Calculated properties

[RPBE-D3//r2SCAN+rVV10] benzaldehyde adsorbed on α-cristobalite SiO2(101) with 4.9 single silanols per nm², molecularly adsorbed at 0.61 per nm² (remark: the same calculation in r2SCAN+rVV10 missed its lab check): electronic adsorption energy ΔE_ads, exothermic negative = -0.74 eV
[PBEsol ΔSCF on r2SCAN+rVV10 geometries] a-Al₂O₃ with F coverage of 7.2 nm⁻², surface F atom (bonded to Al; 0.4 Å above the adsorbate-free surface's top heavy atom) beside intact adsorbed ClF3, adsorbate coverage of 0.90 per nm² (remark: its lab check passed, but had no case like this; one small patch, and a learned potential made the glass; the surface is metastable, as it has a lower form; partly dissociated, with a bond stretched by over 18%; a bond of the surface opens): F 1s XPS binding energy referred to the vacuum level of the surface before adsorption and calibrated to a single measured peak = 692.15 eV
[r2SCAN with semicore states] low-density amorphous structure of InGaZnO₄ at 4.75 grams per cubic centimetre, Ga atom (bonded to 4 O at 1.81 to 1.91 Å) (the higher in coupling of 2 such), undefected host, quenched structure no. 2 (remark: such values missed their lab check; a learned potential made the glass): ⁷¹Ga quadrupole coupling constant (C_Q) = 19.3 MHz
[RPBE] Cu, P at a substitutional site (remark: the same calculation in PBEsol missed its lab check): elastic dipole P, with Pij = P δij (positive for expansion of the host) = 0.7 eV
[B2GP-PLYP-D3(BJ)//ωB97X-D3(BJ)] gas-phase dissociative attachment (e + Nb(SiH₃)F₄ → SiH₃⁻ + NbF₄) (remark: not checked against measurements): thermodynamic threshold (T = 0 K) = 0.59 eV
[r²SCAN] amorphous multicomponent oxide with In, Ga and Zn cations in a mole ratio of 1:3:2, O atom (neighbours Ga at 1.86 Å (which has 4 O), Ga at 1.88 Å (4 O), Ga at 1.88 Å (4 O); 2.98 Å from the defect) at an O vacancy holding one H (charge +1; as H on metal; the missing O was bonded to 1 In, 1 Ga and 1 Zn; nearest metals Zn at 1.8 Å, In at 2.2 Å, Ga at 2.7 Å, Zn at 3.3 Å and Zn at 3.7 Å) (remark: such values missed their lab check; a learned potential made the glass): electric quadrupole coupling constant C_Q of the O-17 nucleus = 5.58 MHz, electric field gradient asymmetry parameter = 0.23
[PBEsol ΔSCF on r2SCAN+rVV10 geometries] hydroxylated (1̄11) surface of monoclinic ZrO₂ with 4.5 bridging OH groups per nm², F atom (bonded to Zr of the surface; accepting an H bond from O; one of 2 alike) of reacted F2 (split into 2 × F (on Zr)), adsorbate coverage of 0.75 per nm² (remark: not checked against measurements; other products may be lower): F 1s core-level shift (CLS) from F bonded to F in the free F₂ molecule = -8.30 eV
[r2SCAN with semicore states] a-In-Ga-O (cation ratio In:Ga = 3:1), In atom (bonded to 6 O at 2.05 to 2.34 Å), undefected host, quenched structure no. 2 (remark: such values missed their lab check, which had only other elements; a learned potential made the glass): C_Q(¹¹⁵In) = 150 MHz
[ωB97M-V//ωB97X-D3(BJ)] gas-phase dissociation SiCl2(NEtMe)⁺ → SiCl2⁺ + NEtMe (remark: not checked against measurements): energy of dissociation at 0 K = 5.22 eV
[CCSD(T)//ωB97X-D3(BJ)] gas-phase dissociative ionization e⁻ + tBuNHNH2 → (CH3)3CNNH2 + H⁺ + 2 e⁻, parent molecule: tert-butylhydrazine: thermodynamic threshold (T = 0 K) = 17.01 eV
[optB88-vdW//rev-vdW-DF2] surface reaction WHCl₅* + H* ⟶ WCl₅* + H₂* on the W(110) slab (remark: this method puts whole depositions too far uphill; a pose with a barely broken bond is lower): reaction energy with each species adsorbed separately = -0.24 eV
[r2SCAN+rVV10//rev-vdW-DF2] Ru(chd) adsorbed on Ru(0001) precovered with 7.5 CO per nm², 1.59 nm² cell, chd: 1,3-cyclohexadiene (remark: the same calculation in rev-vdW-DF2 missed its lab check on clean surfaces): reaction energy of formation from solid ruthenium, gaseous CH₄ and gaseous H₂ = 6.37 eV